Computed values

At the revPBE+D3 level, Li7AgAuN3 (R3m) (remark: doubtful: it includes the strain energy of another functional's geometry) shows a mixing energy relative to Li7Ag2N3 and Li7Au2N3 in the R-3m structure of -1.778 meV atom⁻¹.